{"formula": "amorphous SiO2 with 4.1 OH per nm²", "case": "band of the rock of CH3 bonded to Si (mixed with the antisymmetric Si-C stretch of CH3 bonded to Si; the 2nd highest in wavenumber of 3 such; 2 modes per cell) at the reacting site after the step O-H* + SiMe3(OEt) → O-SiMe3* + EtOH, 1.5 nm² cell", "xc": "rev-vdW-DF2", "remark": "not checked against measurements; one small patch, and a learned potential made the glass; the product may have lower forms", "infrared intensity (per cell, field normal to the surface) [km/mol]": 11}
{"formula": "clean Si(001)-2×1", "case": "band of the rock of SbH2 bonded to Si (one mode per cell) at the reacting site after the step SbH3(g) → SbH2* + H* (at the two atoms of one dimer (bare Si and bare Si)), 2.4 nm² cell", "xc": "r2SCAN+rVV10", "remark": "not checked against measurements; this method's intensities are noisy on Si and Ge, and weak ones by twofold or more; the product may have lower forms", "infrared intensity (per cell, field normal to the surface) [km/mol]": 3.7}